{"compound": "monoclinic Mg₈CdMo₁₅O₃₂", "space_group": "No. 8", "system": "carriers: electrons", "method": "DFT-HSE06", "remark": "or more, without spin-orbit coupling", "maximum eigenvalue of the electron effective mass tensor at the HSE06 level [m0]": 50}